DFT results

According to LDA (VWN), Ti2LiSb3 (space group P-4m2, tetragonal) has a density of states N(E) averaged over approximately EF ± 0.2 eV of 0.748 states/eV per atom.